According to r²SCAN, In$_{2}$AlP$_{2}$As [P3m1, No. 156] has an elastic modulus C$_{33}$ of 140.2 GPa, an elastic modulus C$_{44}$ of 32.47 GPa, a Poisson's ratio ν$_{H}$ in the Hill approximation of 0.279, an empirical Vickers hardness estimate of 5.522 GPa, a polycrystalline longitudinal sound velocity of 5.204 km/s and an isotropic aggregate V$_{S}$ of 2.882 km/s.
At the PBE level, stishovite (SiO$_{2}$) (under 5 GPa) shows an elastic modulus C$_{33}$ of 717.8 GPa and an elastic modulus C$_{44}$ of 237.9 GPa. In experiments on SiO2 (stishovite (rutile structure), P42/mnm) at ambient pressure, the C33 is 776 GPa (298 K) and the C44 is 252 GPa (298 K).